{"compound": "Ca4Fe4P4CN3", "space_group": "I4mm", "method": "PET-OMat-S (machine-learned potential)", "VRH shear modulus G [GPa]": 81.16, "Hill Young's modulus EH [GPa]": 200.7, "highest zone-center phonon frequency of the computed cell [cm-1]": 962.0, "ΔE_mix vs. P4/nmm CaFePN and P4/nmm CaFePC [meV per atom]": -2.162, "ν_VRH": 0.236, "longitudinal acoustic velocity (polycrystalline average) [km/s]": 7.452}
{"compound": "Rb2Po3", "space_group": "Cc", "system": "neutral Po vacancy (site 1 of 3), 30-atom cell, Rb-rich", "method": "PET-MAD-S 1.6+D3(BJ) (machine-learned potential)", "defect formation enthalpy ΔHf [eV]": -0.53}